When Cd2 Hf1 O6 Sn1 (R3) (-3% biaxial strain in the (0001) plane) is calculated with DFT-PBEsol, the frequency of the lowest Γ-point optical mode (negative values denote imaginary frequencies) is 88.34 1/cm, the mean clamped-ion dielectric constant is 4.875, the mean long-wavelength refractive index is 2.208 and the signed birefringence (nε − nω) is -0.010.